{"formula": "(11-20) CrHfN3Ti surface", "sg": "P3m1", "case": "7.7 Å thin film", "xc": "DFT-PBEsol", "remark": "not the ground state", "specific surface energy [J/m²]": 2.72}
{"formula": "AgMnSe2", "sg": "P-3m1", "case": "(10-10) surface, 9.8 Å film", "xc": "r²SCAN+rVV10", "specific surface energy [J/m²]": 0.60}
{"formula": "(100) Ba2I2MgS2 surface", "sg": "I4/mmm", "case": "5.0 Å thin film", "xc": "DFT-PBEsol", "specific surface energy [J/m²]": 0.36}
{"formula": "(010) Fe4Mn surface", "sg": "Fmmm", "case": "7.8 Å thin film", "xc": "DFT-PBEsol", "remark": "doubtful", "specific surface energy [J/m²]": 2.86}
{"formula": "(100) Al3Pt surface", "sg": "Pnma", "case": "13.7 Å thin film", "xc": "AM05", "remark": "doubtful: it includes the strain energy of another functional's geometry", "specific surface energy [J/m²]": 1.84}
{"formula": "(100) MoNV surface", "sg": "P4/nmm", "case": "7.2 Å thin film", "xc": "DFT (r2SCAN)", "remark": "doubtful", "specific surface energy [J/m²]": 2.67}
{"formula": "(010) Si4TiZr surface", "sg": "P-1", "case": "5.0 Å thin film", "xc": "DFT (r2SCAN)", "specific surface energy [J/m²]": 1.57}
{"formula": "(110) BaSr surface", "sg": "Fd-3m", "case": "10.1 Å thin film", "xc": "hybrid DFT (HSE06)", "remark": "doubtful: it includes the strain energy of another functional's geometry", "specific surface energy [J/m²]": 0.31}
{"formula": "(10-10) CoGa6Ni2 surface", "sg": "P-3m1", "case": "13.8 Å thin film", "xc": "MACE-MPA-0 (machine-learned potential)", "specific surface energy [J/m²]": 1.20}
{"formula": "Rb2MgHF3", "sg": "Immm", "case": "(100) surface, 6.1 Å film", "xc": "MS0", "remark": "doubtful: it includes the strain energy of another functional's geometry", "specific surface energy [J/m²]": 0.39}
{"formula": "(100) Sc2Se surface", "sg": "Pnma", "case": "10.8 Å thin film", "xc": "HSE12", "remark": "doubtful: it includes the strain energy of another functional's geometry", "specific surface energy [J/m²]": 0.84}
{"formula": "(110) BeSb2Sn surface", "sg": "I-42d", "case": "19.2 Å thin film", "xc": "rev-vdW-DF2", "remark": "doubtful: it includes the strain energy of another functional's geometry", "specific surface energy [J/m²]": 0.77}